Ba2EuO3 in Cmcm
functional: PBEsol
PBEsol energy gap between non-f states at the valency found in the Hubbard-I limit: 2.4 eV

YbAu in Pnma
functional: PBEsol
PBEsol energy gap between non-f states at the valency found in the Hubbard-I limit: 0.0 eV

EuPO4 in I4_1/amd
functional: PBEsol
PBEsol energy gap between non-f states at the valency found in the Hubbard-I limit: 5.8 eV

CmPt in Pnma
functional: PBEsol
PBEsol energy gap between non-f states at the valency found in the Hubbard-I limit: 0.0 eV

SmCd2Ga2 in Pmma
functional: PBEsol
PBEsol energy gap between non-f states at the valency found in the Hubbard-I limit: 0.0 eV

EuScO3 in R-3
functional: PBEsol
PBEsol energy gap between non-f states at the valency found in the Hubbard-I limit: 4.2 eV

SmCu5Sn in Pnma
functional: PBEsol
PBEsol energy gap between non-f states at the valency found in the Hubbard-I limit: 0.0 eV

K3YbV2O8 in P-3m1
functional: PBEsol
PBEsol energy gap between non-f states at the valency found in the Hubbard-I limit: 3.4 eV

SmZn2Al2 in I4/mmm
functional: PBEsol
PBEsol energy gap between non-f states at the valency found in the Hubbard-I limit: 0.0 eV

U2W3Si4 in P2_1/c
functional: PBEsol
PBEsol energy gap between non-f states at the valency found in the Hubbard-I limit: 0.0 eV

EuOI in P4/nmm
functional: PBEsol
PBEsol energy gap between non-f states at the valency found in the Hubbard-I limit: 3.4 eV

YbFe4Al8 in I4/mmm
functional: PBEsol
PBEsol energy gap between non-f states at the valency found in the Hubbard-I limit: 0.0 eV